Calculated properties

Crystal & Symmetry & Case & Functional & G0W0 quasiparticle band gap with an HSE06 starting point [eV] & Minimum spin-conserving direct band gap (HSE06+G0W0) [eV] & CBM spin splitting ΔE$_{CBM}$ (G₀W₀/HSE06) [eV] & Exchange splitting of the valence band maximum from G0W0 on top of HSE06 [eV] \\
\hline
NaNiCoVO6 & C2 & start: HSE06 & G₀W₀@HSE06 & 2.57 & 2.82 & 1.94 & 0.25 \\
FeMo$_3$O$_6$ & R3 & start: HSE06 & G₀W₀@HSE06 & 1.77 & 1.79 & 0.00 & 0.00 \\
FeVO$_3$ & R$\bar{3}$ & start: HSE06 & G₀W₀@HSE06 & 1.64 & 1.81 & 1.91 & 2.01 \\
MgFeVO4 & Imma & start: HSE06 & G₀W₀@HSE06 & 2.46 & 2.52 & 1.20 & 2.21 \\
CuAs2O6 & C2/m & start: HSE06 & G₀W₀@HSE06 & 5.05 & 5.14 & 0.00 & 0.00 \\
HgNi2O3 & R-3m & start: HSE06 & G₀W₀@HSE06 & 1.91 & 2.15 & 0.00 & 0.00 \\